Calculated properties

Zn4As2IBr in I-4
functional: HSEsol
remark: doubtful: it includes the strain energy of another functional's geometry
formation energy referenced to the I-42d phases of Zn2AsBr and Zn2AsI: 5.156 meV/atom